Computed values

Task: estimate the PBE0 result for Al3PAsSb (space group Cm) (+4.5% biaxial strain parallel to (001), zero out-of-plane strain).
Answer: theoretical energy band gap 2.39 eV

Task: estimate the DFT-PBE result for BaSrZr2O6 (space group P4/mmm) (+1.6% uniaxial strain along [100], other dimensions held) (remark: doubtful: the result may have an error that comes from the set-up or the analysis).
Answer: electron effective mass m* 0.48 m_0

Task: estimate the DFT-PBEsol result for InGa3Al2N6 (space group Cm) (+1% uniaxial strain parallel to [100]).
Answer: electron effective mass m* 0.19 m_0

Task: estimate the PBE0 result for ordered Ge0.75Si0.25 (space group P3m1) (+1.5% (0001) biaxial strain).
Answer: theoretical energy band gap 1.27 eV

Task: estimate the DFT-PBE result for Li3AuBr4 (space group I4/mmm).
Answer: volume per atom 22.7 Å³ per atom

Task: estimate the DFT-PBEsol result for Al2CS (space group R3m) (-3.6% biaxial strain parallel to (0001), zero out-of-plane strain).
Answer: elastic strain energy 39.06 meV atom⁻¹ and average in-plane stress (tensile positive) -12.17 GPa

Task: estimate the PET-OMAD-S (machine-learned potential) result for RbW2O6 (space group Fd-3m) (+1.6% (001) biaxial strain).
Answer: elastic strain energy 5.754 meV atom⁻¹ and average in-plane stress (tensile positive) 3.679 GPa

Task: estimate the DFT-r2SCAN result for germanium oxide (space group P6422).
Answer: calculated density 3.527 g cm⁻³, mean nearest-neighbour distance 1.731 angstrom, unit-cell parameter a 5.373 angstrom, lattice constant c 5.910 angstrom and mean bond length between the Ge site and its 4 nearest neighbours 1.731 angstrom
When GeO2 (α, tetragonal, P42/mnm) is measured, the density is 6.239 g/cm³ (293 K).

Q: What does DFT-PBEsol give for NaCuS (space group P4/nmm)?
A: The hole effective mass mh* harmonically averaged over directions is 0.283 m_0, the GH is 28.89 GPa, the Young's modulus (Voigt–Reuss–Hill average) is 73.74 GPa, the C11 is 110.4 GPa and the C12 is 22.57 GPa.

Q: What does DFT-PBEsol give for TaVSe5 (space group I4mm)?
A: The volume per atom is 36.1 Å³ per atom.

Q: What does DFT-PBE give for Rb2TeF6 (space group Fm-3m)?
A: The volume per atom is 21.7 Å³ per atom.

Task: estimate the DFT-HSE06 result for ScVI6 (space group P-31m).
Answer: theoretical energy band gap 0.00 eV

Q: What does DFT-r2SCAN give for ordered Ge0.75Sn0.25 (space group P21/m)?
A: The volume per atom is 25.8 Å³ per atom.

Q: What does DFT (LDA) give for Cs2TlVF6 (space group Fm-3m)?
A: The theoretical energy band gap is 0.00 eV.

Task: estimate the DFT-PBE result for wurtzite indium monobismuthide (remark: doubtful).
Answer: average DOS within approximately ±0.2 eV of the Fermi level 0.057 states/eV per atom

Task: estimate the rev-vdW-DF2 result for a freestanding sheet of lead monoxide (+2% uniaxial strain along the shortest lattice vector, other dimensions fixed).
Answer: ionization potential 4.77 eV